Computed values

gaseous ZrF(NH2)⁺, doublet, cation of: amidofluorozirconium by ωB97X-D3(BJ) → ZPVE 0.719 eV, harmonic frequency of the softest vibrational mode 119 cm-1, ω_max (harmonic) 3597 cm-1